Simulation summary

## Sc3PtCu2 in P-3m1, gap: HSE06, wavelength: 248, period: 100, width: 30, height: 150
PBEsol, with independent particles results
refractive index n of the film at 248 nm: 2.45
film extinction coefficient at 248 nm: 2.32

## AlHg2AgTe4 in I-42m, gap: own, wavelength: 248, period: 100, width: 30, height: 150
r2SCAN+rVV10, with independent particles results
refractive index n of the film at 248 nm: 2.44
film extinction coefficient at 248 nm: 1.98